| Formula | Functional | Remark | Dielectric constant (electronic part) | Total static dielectric constant |
|---|---|---|---|---|
| amorphous As38Ge26Se36 | r2SCAN+rVV10 | a learned potential made the glass | 10.7 | 14.9 |
| amorphous Si23Se77 | r2SCAN+rVV10 | a learned potential made the glass | 5.10 | 6.48 |
| amorphous Ta74Ge26 oxide | r2SCAN+rVV10 | a learned potential made the glass | 3.97 | 15.2 |
| amorphous Ge40Zr40Hf20 oxide | r2SCAN+rVV10 | a learned potential made the glass | 3.90 | 15.0 |
| glassy Hf0.61Zr0.32Y0.07O1.96 | r2SCAN+rVV10 | a learned potential made the glass | 4.47 | 21.1 |
| glassy Ta0.52Ba0.19Ti0.17Zr0.12O2.07 | r2SCAN+rVV10 | a learned potential made the glass | 4.18 | 19.3 |
| amorphous Si29Ge23S24Se24 | r2SCAN+rVV10 | a learned potential made the glass | 7.61 | 10.5 |
| amorphous Si49B37Al14 oxynitride with 48% N | r2SCAN+rVV10 | a learned potential made the glass | 3.05 | 6.09 |